DFT results

K2Na2US4 (space group C2/m) / r2SCAN+rVV10 / electron mass (at 18° from the normal to the bc plane): 2.8 m_e / electron mass (along b): 12 m_e / electron mass (at 18° from c): 14 m_e
AgGeCl3 (space group R3c) / r2SCAN+rVV10 / electron mass (in the ab plane): 1.2 m_e / electron mass (along c): 0.82 m_e
RbTlAl2Br8 (space group R-3) / r2SCAN+rVV10 / electron mass (in the ab plane): 0.45 m_e / electron mass (along c): 0.72 m_e
Gd3BiO4Br4 (space group Amm2) / r2SCAN+rVV10 / electron mass (along a): 3.7 m_e
Tl2NpBr6 (space group P-31m) / r2SCAN+rVV10 / electron mass (in the ab plane): 25 m_e / electron mass (along c): 29 m_e
K2CaCl4 (space group Pbam) / r2SCAN+rVV10 / electron mass (along c): 0.46 m_e / electron mass (along a): 0.55 m_e / electron mass (along b): 0.63 m_e
RbGe (space group I4_1/acd) / r²SCAN / electron mass (in the ab plane): 0.40 m_e / electron mass (along c): 0.51 m_e
CsIn2TiCl6 (space group C2/m) / r2SCAN+U+rVV10 / electron mass (at 5° from the normal to the bc plane): 16 m_e / electron mass (at 5° from c): 24 m_e / electron mass (along b): 37 m_e